Calculated properties

rev-vdW-DF2 run on 3-atom In cluster on the β-Si3N4(10-10) surface terminated by 4.5 NH2 and 4.5 NH per nm², lowest-lying isomer found, unreacted with the support (remark: the same calculation in r2SCAN+rVV10 missed its lab check; may include a change of the surface itself; the flat form isn't level) finished: E_detach (one atom to an isolated adatom) = 1.13 eV